Computed values

## anatase TiO₂ (101) (bulk I41/amd, free-standing slab, 6 cation layers), 2×1 surface cell, unpassivated surfaces, 1 Ta_Ti and 1 N_O co-doping per 39 Å² supercell, dopants in the central layers of the slab
r²SCAN on r²SCAN+rVV10 geometries results
remark: not checked against measurements
solution energy (taking up monoclinic TaON and giving off rutile TiO2): 0.472 eV per Ta
magnitude of the doping-induced change in the vacuum-level step: 0.00 eV